Calculated properties

InGaZnO4 with an amorphous structure, Ga atom (neighbours O at 1.79, 1.85 and 1.89 Å; H at 1.61 Å; nearest metal Ga at 2.99 Å; 1.61 Å from the defect) at an O vacancy holding one H (charge +1; as H on metal; the missing O was bonded to 1 In, 1 Ga and 2 Zn; nearest metals Ga at 1.9 Å, Zn at 2.3 Å, Zn at 2.4 Å, In at 2.5 Å and Zn at 3.2 Å); DFT-r2SCAN (remark: such values missed their lab check; a learned potential made the glass); nuclear quadrupole coupling constant C_Q of ⁷¹Ga: -15.5 MHz; EFG tensor asymmetry: 0.77